A neutral vacant selenium site in GeSe2 (germanium diselenide) (P-3m1, No. 164) (27-atom supercell) was studied in PBE, where its D(E) averaged from about 0.4 eV below to about 0.4 eV above EF equals 0.276 states/eV per atom.

Within PBE, the (10-10) surface of hcp Ru (P63/mmc) (14.1 Å film) is found to have a mean distance to the closest neighbouring atom of 2.640 angstrom, a slab thickness between the outermost nuclei of 12.35 angstrom and a min. internuclear distance of 2.615 angstrom.